Task: estimate the DFT (r2SCAN) result for a-Si$_{0.88}$Ca$_{0.12}$O$_{1.438}$N$_{0.295}$ (remark: a learned potential made the glass).
Answer: ε(0) 5.72

Q: What does r²SCAN+rVV10 give for a-Si$_{0.82}$Y$_{0.13}$Mg$_{0.05}$O$_{0.846}$N$_{0.692}$ (remark: a learned potential made the glass)?
A: The mass density is 3.139 g/cm³, the E is 145 GPa, the average cation CN is 4.32, the average nearest-neighbor bond length is 1.834 Å and the formation energy per atom is -2.16 eV per atom.